[HSE06] Fe2CrCSn in P4/mmm, +3% uniaxial strain along [001] (remark: doubtful; without LO-TO splitting): ω_max(Γ) = 596 1/cm
[PBEsol] Zn₄Nb₃Hf in I4/mmm, tetragonal (remark: without LO-TO splitting): ω_max(Γ) = 251 1/cm